Simulation summary

bare Ru(0001), tricarbonyl(1,3-cyclohexadiene)ruthenium adsorbed on a full inhibitor layer of butanal (bound by butanal → C4H7O* + ½ H2; 3.8 per nm²), 1.57 nm² cell by rev-vdW-DF2//r2SCAN+rVV10 (remark: not checked against measurements) -> energy of molecular adsorption, with negative values meaning bound -0.63 eV
pristine W(110), (cyclopentadienyl)tris(dimethylamido)hafnium adsorbed on a full inhibitor layer of thiophene (bound by thiophene → C4H4S*; 2.7 per nm²), simulation cell cross-section 1.48 nm² by r2SCAN+rVV10 (remark: not checked against measurements) -> energy of molecular adsorption, with negative values meaning bound -1.03 eV